Task: estimate the PBEsol on r2SCAN geometries result for an Sn atom occupying an W site in amorphous W2N (averaged over sites) (remark: not checked against measurements; a learned potential made the glass; sites were chosen for an easy hop of the host's atom).
Answer: vacancy binding energy, Eb, with a neighbouring W vacancy (positive if attractive) 0.57 eV

Q: What does RPBE on r2SCAN geometries give for an Sn atom occupying an W site in amorphous W4N (averaged over sites) (remark: not checked against measurements; a learned potential made the glass; only 2 sites gave a value; sites were chosen for an easy hop of the host's atom)?
A: The vacancy binding energy, Eb, with a neighbouring W vacancy (positive if attractive) is 0.88 eV.

Task: estimate the DFT (r2SCAN) result for an Al atom occupying an W site in amorphous WN (averaged over sites) (remark: not checked against measurements; a learned potential made the glass; only 1 site gave a value; sites were chosen for an easy hop of the host's atom).
Answer: vacancy binding energy, Eb, with a neighbouring W vacancy (positive if attractive) -0.64 eV and ΔQ relative to W self-diffusion (ΔEm − Eb, vacancy mechanism, Eb > 0 for attraction) -0.98 eV

Q: What does PBEsol on r2SCAN geometries give for an Al atom occupying an W site in amorphous Ta40W35Si25 (averaged over sites) (remark: not checked against measurements; a learned potential made the glass; only 1 site gave a value; sites were chosen for an easy hop of the host's atom)?
A: The vacancy binding energy, Eb, with a neighbouring W vacancy (positive if attractive) is 0.08 eV, the ΔE‡ for the hop into a neighboring W vacancy is 1.76 eV and the ΔQ relative to W self-diffusion (ΔEm − Eb, vacancy mechanism, Eb > 0 for attraction) is -1.06 eV.

Q: What does PBEsol on r2SCAN geometries give for an Al atom occupying an W site in amorphous W36Si14N50 (averaged over sites) (remark: not checked against measurements; a learned potential made the glass; only 1 site gave a value; sites were chosen for an easy hop of the host's atom)?
A: The vacancy binding energy, Eb, with a neighbouring W vacancy (positive if attractive) is 0.46 eV and the ΔQ relative to W self-diffusion (ΔEm − Eb, vacancy mechanism, Eb > 0 for attraction) is -0.92 eV.

Q: What does RPBE on r2SCAN geometries give for an Zr atom occupying an W site in amorphous W2N (averaged over sites) (remark: not checked against measurements; a learned potential made the glass; some hops differ from the host atom's; sites were chosen for an easy hop of the host's atom)?
A: The vacancy binding energy, Eb, with a neighbouring W vacancy (positive if attractive) is 0.56 eV.